Simulation summary

Within PBEsol, YPd5Te (P4/mmm) (remark: without LO-TO splitting) is found to have an ω_max(Γ) of 199 cm^-1.

Within PBEsol, LaCo2 (Fd-3m, no. 227) (spins alternating (001) planes) (remark: doubtful) is found to have a magnetic moment of 0.00 μB per atom.

Within HSE06, LuScCu2O2Se2 (P4mm, no. 99) (at 10 GPa) is found to have a volumetric strain of -8.589 %.

Within PET-OMat-S (machine-learned potential), WRuCo (P63/mmc, no. 194) is found to have a lowest optical phonon frequency at Γ (imaginary shown as negative) of 114.4 cm^-1.

Within PBEsol, InGaAl2Sb4 (P222, no. 16) is found to have a lattice parameter a of 3.132 angstrom, a b of 7.781 angstrom, a length of lattice vector c of 7.844 angstrom, a density ρ of 6.303 g/cm³ and an average nearest-neighbor distance of 2.821 angstrom.

ZrNb2Si3Ge3 (C2, no. 5) was studied in PBEsol, where its D(E) averaged from about 0.2 eV below to about 0.2 eV above EF equals 0.237 states/eV per atom.

LiVIrAl (F-43m, no. 216) was studied in r²SCAN (remark: doubtful: the gap is so narrow that the bands may be crossed or inverted), where its calculated VBM–CBM gap equals 0.09 eV.

Within HSE06+D3, AsNS2Cl6 (Immm, no. 71) is found to have a calculated minimum vertical band gap of 2.309 eV.